Simulation summary

Ti3NbSb (P-1) by r²SCAN -> closest Ti–Nb contact distance 2.65 Å, shortest Ti–Ti bond length 2.77 Å, closest Ti–Sb contact distance 2.86 Å